DFT results

## Hf3Rh2PdGaAl2 [Amm2]
DFT-HSE06 results
mean density of states in a window of roughly ±0.2 eV centred on EF: 0.348 states/eV per atom